DFT results

crystal  space group  functional  result
AgNi2La2  No. 65  MACE-MPA-0 (machine-learned potential)  bulk modulus K 54 GPa
SnFeNbLi  No. 216  MS2  orientationally averaged effective hole mass (harmonic average) 0.829 m_e